Task: estimate the PW6B95-D3(BJ)//ωB97X-D3(BJ) result for an intermediate of the gas-phase ligand exchange Ti(N(CH3)2)2Cl2 + SiH2Cl2 → Ti(N(CH3)2)Cl3 + SiH2ClN(CH3)2 (on the singlet surface, new bonds made with the old ones still present) (remark: not checked against measurements).
Answer: ΔH(298 K) relative to separated reactants -6.0 kJ/mol

Q: What does PBE0-D3(BJ)//ωB97X-D3(BJ) give for the pre-reaction complex for the gas-phase abstraction reaction YCl3 + SiCl3 → YCl2 + SiCl4 (doublet state) (remark: not checked against measurements)?
A: The ΔH(298 K) relative to separated reactants is -67.5 kJ/mol.

Task: estimate the PW6B95-D3(BJ)//ωB97X-D3(BJ) result for the reactant complex of the gas-phase abstraction Rh(EtCp)(chd) + CH3 → Rh(cyclo[C(CHCH3)CHCHCHCH])(chd) + CH4 (doublet; chd: 1,3-cyclohexadiene) (remark: not checked against measurements).
Answer: ΔH(298 K) relative to separated reactants -6.8 kJ/mol

Task: estimate the PBE0-D3(BJ)//ωB97X-D3(BJ) result for the reactant complex of the gas-phase abstraction Ta(CH3)3Cl2 + CH3 → Ta(CH3)3Cl + CH3Cl (doublet) (remark: not checked against measurements; strong spin-orbit coupling is left out).
Answer: ΔH(298 K) relative to separated reactants -0.1 kJ/mol

Q: What does r2SCAN-D4//ωB97X-D3(BJ) give for the reactant complex of the gas-phase abstraction Sc(MeCp)3 + CH3 → Sc(cyclo[C(CH2)CHCHCHCH])(MeCp)2 + CH4 (doublet state) (remark: not checked against measurements)?
A: The ΔH(298 K) relative to separated reactants is -10.0 kJ/mol.

Task: estimate the PW6B95-D3(BJ)//ωB97X-D3(BJ) result for the reactant complex of the gas-phase insertion ScCp2Cl + SiF2 → Sc(SiClF2)Cp2 (singlet state) (remark: not checked against measurements).
Answer: ΔH(298 K) relative to separated reactants -105.5 kJ/mol

Q: What does PBE0-D3(BJ)//ωB97X-D3(BJ) give for an intermediate of the gas-phase ligand exchange Rh(C2H4)2(acac) + AlCl3 → Rh(C2H4)2Cl + Al(acac)Cl2 (singlet, with both the old and the new bonds; acac: acetylacetonate) (remark: not checked against measurements)?
A: The ΔH(298 K) relative to separated reactants is -142.7 kJ/mol.

Task: estimate the PBE0-D3(BJ)//ωB97X-D3(BJ) result for the initial complex of BBr2CH3 with Al(CH3)3 on the gas-phase ligand-exchange pathway to BBr(CH3)2 + Al(CH3)2Br (singlet state) (remark: not checked against measurements).
Answer: ΔH(298 K) relative to separated reactants -44.4 kJ/mol

Task: estimate the PW6B95-D3(BJ)//ωB97X-D3(BJ) result for the product complex of the gas-phase ligand exchange Hf(N(CH3)2)4 + Al(CH3)3 → Hf(N(CH3)2)3(CH3) + Al(N(CH3)2)(CH3)2 (singlet state) (remark: not checked against measurements).
Answer: ΔH(298 K) relative to separated reactants -163.0 kJ/mol

Task: estimate the PW6B95-D3(BJ)//ωB97X-D3(BJ) result for the post-reaction complex for the gas-phase ligand metathesis In(CH3)Cl2 + Al(CH3)3 → In(CH3)2Cl + Al(CH3)2Cl (singlet state) (remark: not checked against measurements).
Answer: ΔH(298 K) relative to separated reactants -175.5 kJ/mol

Task: estimate the ωB97M-V//ωB97X-D3(BJ) result for an intermediate of the gas-phase ligand exchange Zr(N(CH3)2)4 + AlCl3 → Zr(N(CH3)2)3Cl + Al(N(CH3)2)Cl2 (singlet, not on the pathway, new bonds present alongside those to be cleaved) (remark: not checked against measurements).
Answer: ΔH(298 K) relative to separated reactants -218.1 kJ/mol

Task: estimate the ωB97M-V//ωB97X-D3(BJ) result for the product complex of the gas-phase ligand exchange WH3Cl3 + BH3 → WH4Cl2 + BH2Cl (singlet) (remark: not checked against measurements).
Answer: ΔH(298 K) relative to separated reactants -104.2 kJ/mol

Q: What does r2SCAN-D4//ωB97X-D3(BJ) give for an intermediate in the gas-phase ligand metathesis HfF4 + Ga(CH3)3 → Hf(CH3)F3 + Ga(CH3)2F (on the singlet surface, new bonds made with the old ones still present) (remark: not checked against measurements)?
A: The ΔH(298 K) relative to separated reactants is -50.0 kJ/mol.

Task: estimate the r2SCAN-D4//ωB97X-D3(BJ) result for the reactant complex of the gas-phase insertion Mo((CH3)3CN)2Cl2 + SiCl2 → Mo((CH3)3CN)2(SiCl3)Cl (singlet state) (remark: not checked against measurements).
Answer: ΔH(298 K) relative to separated reactants -41.0 kJ/mol

Task: estimate the PBE0-D3(BJ)//ωB97X-D3(BJ) result for the product complex of the gas-phase abstraction NbH3Cp2 + Cl → NbH2Cp2 + HCl (doublet state) (remark: not checked against measurements).
Answer: ΔH(298 K) relative to separated reactants -214.5 kJ/mol

Q: What does ωB97M-V//ωB97X-D3(BJ) give for the product complex of the gas-phase ligand exchange WH(CH3)5 + SiH4 → WH2(CH3)4 + SiH3CH3 (singlet) (remark: not checked against measurements)?
A: The ΔH(298 K) relative to separated reactants is -102.6 kJ/mol.